Computed values

vacancy on the Si site near the interface of HfO2/SiO2 on Si0.75Ge0.25(001) pseudomorphic to Si, 1.6 Å into the Si0.75Ge0.25 from interface 4, the lower (001) face of Si0.75Ge0.25 against SiO2, at a site bonded to 4 Si by DFT-r2SCAN (remark: one site in one model; shallow levels aren't counted; includes a wider rearrangement of the stack) => charge state with minimum formation energy at the Si0.75Ge0.25 VBM 0.00 e, q (EF at Si0.75Ge0.25 CBM) -1 e